Simulation summary

[SevenNet-0+D3(BJ) (machine-learned potential)] high-temperature tetragonal niobyl phosphate, -0.8% biaxial strain in the (100) plane: energy difference ΔE with respect to the unstrained lattice = 1.180 meV per atom, mean in-plane stress σ∥ (positive = tensile) = -1.963 GPa
[r²SCAN-L] AlBNP (Pmm2), -2% biaxial strain in the (010) plane (remark: doubtful): energy difference ΔE with respect to the unstrained lattice = 6.929 meV per atom